Formula & Symmetry & Case & Theory & Remark & Result & experimental value \\
\hline
MnSe2 & Pa-3 & - & LDA & - & DOS within ~0.4 eV of E$_F$ 0.810 states/eV per atom; spin polarization around the Fermi energy -87.23 %; highest spin magnetic moment among all atomic sites 1.083 μ_B & MnSe2 (pyrite, Pa-3): ordered moment 5 μB (for Mn) \\
In$_3$AlP$_4$ & Pm & - & LAK & - & mean atomic volume 25.1 Å³/atom & - \\
YAlN$_2$ & R$\bar{3}$m & - & WC & - & theoretical direct band gap 2.062 eV & - \\
rhombohedral molybdenum disulfide & - & +2.4% uniaxial strain along [11-20] & HSE06@PBE & - & theoretical direct band gap 2.138 eV & - \\
CaBaZr$_2$O$_6$ & P4mm & - & PBE & doubtful & conduction-band effective mass 0.64 m₀ & - \\
Ga4NPAs2 & Amm2 & - & PBEsol & doubtful & DOS within ~0.4 eV of E$_F$ 0.111 states/eV per atom & - \\
Sc3TaO7 & C2221 & +0.8% biaxial strain in the (010) plane & PBEsol & doubtful & hole effective mass m$_h$* harmonically averaged over directions 1.980 m₀ & - \\
SnS2 & - & sheet & PBEsol & - & unit cell dimension a 3.644 angstrom; ⟨d$_{NN}$⟩ 2.569 angstrom; separation of the outermost nuclei along the surface normal 2.950 angstrom & - \\
Gd$_2$Pt$_7$SiP$_3$ & I$\bar{4}$m2 & - & PBE+U & - & net magnetic moment μ 1.09 μB per atom & - \\
SrPbSn$_2$O$_6$ & I$\bar{4}$2m & - & PBE & - & conduction-band effective mass 0.42 m₀ & - \\
Ge3Sb2S3Te3 & Cm & +0.75% biaxial strain in the (100) plane & r2SCAN & - & mean atomic volume 28.7 Å³/atom & - \\
TaNbO$_4$ & Cmmm & at 10 GPa & r2SCAN & - & mean atomic volume 11.4 Å³/atom & - \\
AlB$_3$N$_4$ & Pmm2 & - & PBE+D3(BJ) & - & conduction-band effective mass 0.69 m₀ & - \\
Hf$_2$ZrGeO$_8$ & Amm2 & - & GW (G0W0@PBEsol) & - & theoretical direct band gap 4.050 eV & - \\
IrNiSi$_2$ & Pmn2$_1$ & - & MS2 & - & DOS within ~0.2 eV of E$_F$ 0.160 states/eV per atom & - \\
HgZnSSe & R3m & - & PET-MAD-S 1.6 (machine-learned potential) & - & Voigt–Reuss–Hill shear modulus 20.27 GPa; VRH Young's modulus 54.40 GPa; elastic constant C$_{11}$ 86.05 GPa; elastic constant C$_{12}$ 41.90 GPa; elastic constant C$_{13}$ 39.33 GPa; elastic constant C$_{33}$ 103.6 GPa & - \\
GeSi$_3$O$_8$ & Cmmm & +0.8% biaxial strain in the (001) plane & LDA & - & hole effective mass m$_h$* harmonically averaged over directions 1.237 m₀; energy relative to the unstrained structure 1.585 meV atom⁻¹; average in-plane normal stress (+ tensile, − compressive) 3.865 GPa & - \\
K$_2$TaAsO$_6$ & Fm$\bar{3}$m & - & r2SCAN & doubtful & hole effective mass m$_h$* harmonically averaged over directions 1.352 m₀ & - \\
Mg$_4$SnSiO$_8$ & P3m1 & +1.5% uniaxial strain along [0001] & MACE-MPA-0 (machine-learned potential) & - & energy relative to the unstrained structure 2.002 meV atom⁻¹; uniaxial normal stress (compression negative) 3.664 GPa & - \\
Mg3Se2Te & P3m1 & +1.5% biaxial strain in the (0001) plane, other dimensions held & revPBE & - & theoretical direct band gap 1.840 eV & - \\
PbVO$_3$ & P4mm & spins alternating (110) planes & r2SCAN & doubtful: it includes the strain energy of another functional's geometry & ΔE with respect to the FM-initialized state -19.87 meV per V atom & - \\
CrTaS$_4$ & P$\bar{6}$m2 & +1.5% biaxial strain in the (0001) plane & PBE & - & DOS within ~0.2 eV of E$_F$ 0.451 states/eV per atom & - \\
Hf$_3$SiO$_8$ & P2/m & - & PBEsol & - & hole effective mass m$_h$* harmonically averaged over directions 1.956 m₀ & - \\
SrIr2 & Fd-3m & - & PBEsol+SOC & - & DOS within ~0.2 eV of E$_F$ 1.050 states/eV per atom & - \\
CdI2 & - & sheet, +2% biaxial strain in its plane & HSE06@PBE & - & theoretical electronic band gap 3.42 eV & - \\
Ru$_2$NiGe$_2$Si & P3m1 & at 6 GPa & PET-OMAD-S (machine-learned potential) & - & mean atomic volume 12.5 Å³/atom & - \\
Sr$_2$FeOsO$_6$ & I4/mmm & - & r2SCAN & doubtful & DOS within ~0.4 eV of E$_F$ 0.262 states/eV per atom; highest spin magnetic moment among all atomic sites 4.059 μ_B & - \\
cubic cesium lead fluoride & - & -0.5% uniaxial strain along [001] & mBJ & - & theoretical direct band gap 3.935 eV & - \\
Ag$_2$CuSn & P3m1 & at 2.5 GPa & r2SCAN+D3(BJ) & doubtful: the k-mesh, or the interpolation on it, may be too coarse & DOS within ~0.2 eV of E$_F$ 0.331 states/eV per atom; Fermi-surface average of v$_F$ 9.569 10⁵ m/s & - \\
germanium selenide & - & 2D sheet & HSEsol & - & ionization energy 4.48 eV & - \\
CdHg$_5$Te$_6$ & C2 & - & PBE & - & theoretical electronic band gap 0.53 eV & - \\
Li$_8$HfO$_6$ & R$\bar{3}$ & at 6 GPa & HSE06@PBE & - & theoretical electronic band gap 7.44 eV & - \\